When an In atom (neighbours O at 2.07, 2.12, 2.15, 2.16 and 2.26 Å; nearest metal Zn at 3.14 Å; 6.0 Å from the defect) at an O vacancy holding one H (charge 0; as H on metal; the missing O was bonded to 1 In, 2 Ga and 1 Zn; nearest metals Ga at 1.8 Å, Zn at 2.1 Å, In at 2.3 Å, Ga at 2.5 Å and Ga at 3.5 Å) in amorphous mixed oxide of indium, gallium and zinc in the atomic proportions 1:4:1 is calculated with LAK on r2SCAN geometries (remark: a learned potential made the glass; it may ionize in a larger cell; this form is never the stable one in HSE06), the s-orbital spin population in the atom's PAW sphere is 0.003 electrons, the p-projected spin density integrated over the atomic PAW sphere is 0.000 electrons and the d-orbital spin population in the atom's PAW sphere is 0.000 electrons.
When the reaction In-O + H2O → In-OH + H-O of one molecule with one In-O bond in a-InGaZnO4 (at one 2.27 Å bond picked as typical, with the attacked In bonded to 6 O, and the leaving O to 2 Ga, 1 Zn and 1 In at angles of 95°, 96° and 96° to the bond) is calculated with PBE0-D3(BJ) on r2SCAN+rVV10 geometries (remark: barely checked against measurements; a learned potential made the glass; other bonds change too; probably about 0.2 eV too low, to judge by coupled cluster on molecules; the search is unsure in glasses with a metal; the attacked bond doesn't fully break; a higher saddle may lie on the way), the TS energy (relative to the isolated molecule and bare glass) is 1.40 eV.
We ran ωB97X-D3(BJ) on gaseous TiF3(NH2) (name: amidotrifluorotitanium) and found that its Ti–F interatomic distance (central atom to ligand) is 1.756 Å, its r(Ti-N) is 1.854 Å, its smallest ∠(F–Ti–F) is 108 deg, its maximum F-Ti-F angle is 115 deg, its smallest fluorine–titanium–nitrogen angle is 107 deg and its largest fluorine–titanium–nitrogen bond angle is 111 deg.
When vacancy-mediated vanadium diffusion on the iridium sublattice in Ir (path: the lowest for long-range travel) is calculated with DFT (PBEsol) (remark: a rival form or path lies close; this method missed its lab check), the energy barrier to migration with the cell volume changed hydrostatically by -1.5% is 2.752 eV, the energy barrier to migration with the cell volume changed hydrostatically by +1.5% is 2.537 eV, the minimum hopping barrier among orientations at ε_biaxial = -2% in the (111) plane is 2.743 eV, the minimum hopping barrier among orientations at ε_biaxial = +2% in the (111) plane is 2.272 eV, the minimum hopping barrier among orientations at ε = -1% under uniaxial stress σ ∥ [100] is 2.607 eV and the minimum hopping barrier among orientations at ε = +1% under uniaxial stress σ ∥ [100] is 2.494 eV.
We ran r2SCAN+rVV10 on the IrO2/o-Hf0.5Zr0.5O2/IrO2 stack in short circuit ((001)-oriented Pca2_1 film, O-terminated (100) electrodes) (8 cation planes thick, ordered alloy, rutile IrO2 strained to fit the film, abrupt single-domain model, polarization counted from cubic fluorite, polarized from bottom to top, with one O vacancy in the outermost layer at the top interface, one per 79 Å², neutral cell, planes counted from the interface that the polarization points away from) (remark: not checked against measurements; the film became distorted at an interface) and found that its layer-projected DOS at the Fermi energy, cation layer 7 is 0.0026 per eV per cation and its layer-projected DOS at the Fermi energy, cation layer 8 is 0.044 per eV per cation.
We ran harmonic transition-state theory on optB88-vdW//rev-vdW-DF2 on the formation of Al(N(CH3)2)2* and I* from Al(N(CH3)2)2I* on the Al-terminated (001) facet of θ-phase CuAl2 (remark: the same calculation in rev-vdW-DF2 missed its lab check on barriers) and found that its log10 of the forward rate constant in s⁻¹ at 200 °C is 5.3, its log10 of the forward rate constant in s⁻¹ at 300 °C is 6.6, its log10 of the forward rate constant in s⁻¹ at 400 °C is 7.5, its log10 of the reverse reaction rate per site in s⁻¹ at unit coverages and 300 °C is 8.4 and its log10 of the reaction probability per gas-surface collision at 300 °C is 0.0.
We ran DFT (r2SCAN) on interstitial oxygen in AlN (neutral) and found that its distance between O and its 2nd closest neighboring N atom is 2.36 Å and its radial O–N force constant kr (2nd closest neighbouring N atom) is 4.7 eV/Å².
When an O atom (bonded to 2 Ga and 1 Zn; 3.83 Å from the defect) at interstitial H (charge +1; as a hydroxyl; nearest metals Ga at 2.5 Å, Zn at 2.6 Å, In at 2.8 Å, In at 2.8 Å and In at 3.0 Å) in amorphous mixed oxide of indium, gallium and zinc in the atomic proportions 2:2:1 is calculated with HSE06 on r2SCAN geometries (remark: such values missed their lab check; a learned potential made the glass), the ¹⁷O quadrupole coupling constant (C_Q) is 4.17 MHz.
We ran r2SCAN+rVV10 on one NH3 molecule in amorphous SiOC (9 at.% C, no H, modeled as Si42C10O64) (remark: not checked against measurements; the glass is a bond-switching model; for the intact gas, which may also react with the glass) and found that its median lowest-site insertion energy E_ins (5 cells, free-gas reference, negative = bound) is -1.10 eV and its ΔE_sol with ZPE (most stable site, relative to the free gas, < 0 if bound, median of 5 cells) is -0.94 eV.
When V_O in a-In-Ga-Zn-O (In:Ga:Zn = 10:1:1) (177-atom sample no. 1, Fermi level at the conduction band minimum, against ½O2) is calculated with DFT (r2SCAN) (remark: a learned potential made the glass; not checked against measurements; the neutral vacancy may ionise in a larger cell), the formation energy at the most stable site in charge state 0 is 2.69 eV.
When CH3C(N)NC* on Al/Co-terminated CoAl(110) is calculated with r2SCAN+rVV10//rev-vdW-DF2 (remark: the same calculation in rev-vdW-DF2 missed its lab check; the energy of spin polarization is rev-vdW-DF2's; the program warned about an electronic state; the slab's lower magnetic state isn't used), the ΔEf (vs. CH4(g), NH3(g), H2(g)) is 3.71 eV.
We ran r2SCAN molecular dynamics on the recoil ejection of F from the surface of α-quartz SiO2(0001) with 9.7 geminal silanols per nm², then modified (added HF: 0.7 per nm²) (kick along the outward normal to the F atom, which has 1 F-Si bond to the surface and lies 2.44 Å below the highest atom, 1.44 nm² cell at 0 K, one trajectory after a recoil of 10.22 eV) and found that its potential energy change ΔV at 57.2 fs along the trajectory is 7.40 eV and its potential energy change ΔV at 70.7 fs along the trajectory is 7.68 eV.
We ran LDA on r2SCAN+rVV10 geometries on a shorted capacitor of tetragonal (P4mm) BaTiO3 (001) between Pd(001) electrodes (17 cation planes thick, ending in TiO2, fcc Pd strained to fit the film, abrupt single-domain model) (remark: the same calculation in r2SCAN+rVV10 missed its lab check; carriers spilled into the film in r2SCAN+rVV10, so barriers and fields reflect a pinned band edge, not the interface; includes any change in the interface's bonding) and found that its change in electron barrier height on polarisation reversal (pointing away from the electrode minus towards it) is 0.53 eV.
When the precursor complex in the gas-phase ligand metathesis of SiHCl3 with Al(C2H5)3 giving SiCl3CH2CH3 and AlH(C2H5)2 (singlet) is calculated with ωB97M-V//ωB97X-D3(BJ) (remark: not checked against measurements), the enthalpy change from the free reactants at 298 K is -24.6 kJ mol⁻¹.
We ran HSE06-D3(BJ)//r2SCAN+rVV10 on the reaction O-H* + Si3H8 → O-SiH(SiH3)2* + H2 on a-Al2O3 with an OH site density of 7.2 sites/nm² (1.11 nm² cell) (remark: not checked against measurements; one patch of a glass that a learned potential made; other bonds change too; the slab has a lower form) and found that its ΔE_rxn (separated reactants → adsorbed products) is -0.90 eV, its reaction energy from the separated reactants to the separated products is -0.76 eV and its E_des of the gaseous product is 0.13 eV.
When the reaction F* + H* → HF(g) (recombinative desorption) at neighbouring atoms of two dimers in one row (Si-F and Si-H) on otherwise uncovered silicon (001) surface with 2×1 periodicity (2.36 nm² cell) is calculated with transition-state theory on RPBE//r2SCAN+rVV10 (remark: r2SCAN+rVV10 missed its lab check on barriers; the products lie above the transition state), the log10 of k in 1/s for the activated step at a temperature of 400 °C is -5.5, the log10 of k in 1/s for the activated step at a temperature of 600 °C is -1.2, the log10 of k in 1/s for the activated step at a temperature of 800 °C is 1.5 and the log10 of k in 1/s for the activated step at a temperature of 1000 °C is 3.3.